DFT results

BaSnS2 (space group P21/c) was studied in DFT-PBE, where its calculated smallest direct gap equals 1.69 eV. In the lab, it shows a band gap of 2.4 eV (monoclinic). USn3 (space group Pm-3m) was studied in DFT-PBE, where its maximum magnetic moment on an individual atom equals 2.11 Bohr magnetons, its J_s equals 0.00 T, its absolute spin polarisation at the Fermi level equals 0.0 % and its energy change from FM to the most stable non-FM ordering equals -90 meV per magnetic atom. UAlSi (space group P6/mmm) was studied in DFT-PBE, where its maximum magnetic moment on an individual atom equals 2.00 Bohr magnetons, its J_s equals 0.00 T, its absolute spin polarisation at the Fermi level equals 0.0 % and its energy change from FM to the most stable non-FM ordering equals -4 meV per magnetic atom. Li3AuO2 (space group Ibam) was studied in HSE06+D3, where its calculated smallest direct gap equals 2.11 eV, its crystallographic density D_x equals 6.98 g cm⁻³ and its decomposition energy (negative if stable) equals 147 meV/atom.